Q: What does HSE06 give for α-AgSbS2 (C2/c)?
A: The calculated band gap is 2.1 eV.
When it is measured, the band gap is 1.7 eV (miargyrite).

Task: estimate the HSE06 result for tetragonal ordered MgTe0.2Se0.8 (No. 119).
Answer: calculated band gap 2.8 eV

Q: What does r2SCAN give for monoclinic hafnium zirconium carbide (Hf2Zr2C3) (No. 12)?
A: The surface energy of the most stable facet and termination in the C-rich limit is 2.16 J/m^2.

Q: What does r2SCAN+rVV10 give for tetragonal barium hafnium sulfide (Ba4Hf3S10) (No. 139)?
A: The mass per unit volume is 5.35 g cm⁻³, the energy above the convex hull of competing phases is 10 meV atom⁻¹ and the atomization energy per atom is 5.71 eV/atom.